Calculated properties

Calculations on NbCo2Te3 (P21/m) with r2SCAN+rVV10 yield a 3d-projected local density of states at the Fermi level per eV per cobalt atom of 0.41, a 4d-projected local density of states at the Fermi level per eV per niobium atom of 0.32, a 5s-projected local density of states at the Fermi level per eV per tellurium atom of 0.004 and a 5p-projected local density of states at the Fermi level per eV per tellurium atom of 0.13.
Calculations on RuCr8 (I4/mmm) with r²SCAN yield a minimum Cr–Cr interatomic distance of 2.52 Å and a shortest Cr–Ru bond length of 2.59 Å.
With r²SCAN, we obtain for RhPtBa2N2 (Pmmm) a position of the reflectivity dip of 520 nm and a reflectivity at the dip wavelength of 28 %.
With r2SCAN+rVV10, we obtain for PtPdSr6 (Amm2) an Im ε_inter at ħω = 3 eV of 4.4 and an Im ε_inter at ħω = 5 eV of 2.7.
Calculations on Pa3BiS8 (R-3m) with r2SCAN+rVV10 yield a shortest Pa–S bond length of 2.70 Å and a shortest Bi–S bond length of 2.81 Å.
With r²SCAN, we obtain for Y5Cu2Bi (I4/mcm) a real part of the dielectric function at 633 nm of -4.3 and an imaginary part of the dielectric function at 633 nm of 12.
Calculations on IrZrSc3 (C2/m) with r²SCAN yield a formation energy of -0.44 eV atom⁻¹.
With r2SCAN+rVV10, we obtain for TlNF (P21/c) a mean Tl Bader volume of 30.7 Å^3, a mean N Bader volume of 19.3 Å^3 and a mean F Bader volume of 14.3 Å^3.
With r²SCAN, we obtain for ZnRh6As4 (P-6m2) a real part of the dielectric function at 633 nm of 6.1 and an imaginary part of the dielectric function at 633 nm of 20.
Calculations on UY2Tl3Se6 (C2/m) with r2SCAN+rVV10 yield an average volume per atom of 29.1 A^3/atom.
With r²SCAN, we obtain for MnCu2Na2S4 (C2/m) a mean Na Bader volume of 9.4 Å^3, a mean Cu Bader volume of 12.0 Å^3, a mean Mn Bader volume of 10.6 Å^3 and a mean S Bader volume of 26.8 Å^3.
Calculations on K6H5Cl (C2/m) with r2SCAN+SOC yield a r2SCAN band gap with spin-orbit coupling of 4.30 eV.
With r²SCAN, we obtain for Y2PtSe (Cmcm) an EFG tensor eigenvalue Vzz for Se of 3.11 ×10²¹ V/m² and a Se-site field-gradient asymmetry parameter of 0.00.
With r2SCAN+rVV10 shifted to the HSE06 gap, we obtain for PbCa5Br12 (C2/m) a n∞ of 1.86, a high-frequency dielectric constant of 3.44, a refractive index at a wavelength of 589 nm of 1.90, an optical anisotropy Δn in the long-wavelength limit of 0.047, a Δn(589 nm) of 0.051 and an Abbe coefficient of 27.
Calculations on Pd6FeV2 (Fmmm) with r²SCAN yield a mean V Bader volume of 10.2 Å^3, a mean Fe Bader volume of 11.2 Å^3 and a mean Pd Bader volume of 16.3 Å^3.
Calculations on Zn6Y5Ba (Cmmm) with r²SCAN yield a (ρλ)_max (worst transport axis) of 25.7 ×10⁻¹⁶ Ω m².